{"compound": "F-covered Si(100)-p(2×1) with all dimers doubly occupied (one F per dimer Si)", "system": "surface Si atom (bonded to F and 2 Si, and to Cl of the adsorbate; 1.5 Å below the adsorbate-free surface's top heavy atom; one of 2 alike) beside reacted Cl2 (split into 2 × Cl (on Si)), adsorbate coverage of 0.85 per nm²", "method": "r²SCAN+rVV10", "remark": "other products may be lower", "Si-F bond distance [Å]": 1.61, "internuclear distance of the silicon-silicon bond [Å]": 2.33, "surface–adsorbate Si–Cl bond length [Å]": 2.04}